Within PBEsol, Fe₂Na₂OTe₂ [I4/mmm] (in the Na₂Fe₂OSe₂ lattice) is found to have a N(E) within ~0.2 eV of EF of 0.755 states/eV per atom, a spin polarization near EF of -11.36 % and a maximum site-projected spin moment of 2.580 μ_B. Within rSCAN, L12 MgPt₃ (remark: doubtful) is found to have a N(E) within ~0.2 eV of EF of 0.952 states/eV per atom and an average electron speed at the Fermi level of 4.110 10⁵ m/s. Within r2SCAN, Au₃Ta [P6̄m2] is found to have a N(E) within ~0.2 eV of EF of 0.420 states/eV per atom, an average electron speed at the Fermi level of 6.344 10⁵ m/s, a direction-averaged Drude plasma frequency of 5.688 eV, a free-carrier plasma energy in the ab plane of 6.134 eV, an unscreened plasma frequency along c of 4.669 eV and a ρ0λ averaged over transport directions of 11.43 10⁻¹⁶ Ω m². NbNi₃ [Pm3̄n] was studied in WC, where its N(E) within ~0.2 eV of EF equals 0.938 states/eV per atom. VPtGe [P21/m] was studied in rVV10, where its N(E) within ~0.2 eV of EF equals 0.544 states/eV per atom. CrHf₂N [Immm] was studied in LDA, where its N(E) within ~0.2 eV of EF equals 0.822 states/eV per atom, its average electron speed at the Fermi level equals 2.439 10⁵ m/s and its maximum site-projected spin moment equals 0.000 μ_B. Within SCAN, Hf₂MoPt [Fm3̄m] is found to have a N(E) within ~0.2 eV of EF of 0.315 states/eV per atom and an average electron speed at the Fermi level of 4.145 10⁵ m/s. CoBiTe [Pmn21] was studied in r2SCAN, where its N(E) within ~0.2 eV of EF equals 0.388 states/eV per atom. ordered Zr₀.₅Ti₀.₅Te₂ [P2/m] was studied in HSE03+SOC (remark: doubtful), where its N(E) within ~0.2 eV of EF equals 0.236 states/eV per atom. Within r2SCAN, CuMgPtTi [F4̄3m] is found to have a N(E) within ~0.2 eV of EF of 0.737 states/eV per atom, an average electron speed at the Fermi level of 3.433 10⁵ m/s, a direction-averaged Drude plasma frequency of 4.097 eV and a ρ0λ averaged over transport directions of 10.77 10⁻¹⁶ Ω m². Within r2SCAN, AlCu₂Ir [F4̄3m] is found to have a N(E) within ~0.2 eV of EF of 0.340 states/eV per atom and an average electron speed at the Fermi level of 7.516 10⁵ m/s. CLu₃Tl [Pm3̄m] (in the La₃TlC lattice) was studied in rev-vdW-DF2, where its N(E) within ~0.2 eV of EF equals 0.189 states/eV per atom.